Computed values

Within LDA, As2LaMgNi2 (P-3m1) is found to have a computed band gap of 0.00 eV. Co4CuAl3 (R-3m) (on the lattice of Rh4CuAl3) was studied in r²SCAN, where its mean distance to the nearest neighbour equals 2.549 Å and its mean distance from the Co site to its first shell of neighbours equals 2.674 Å.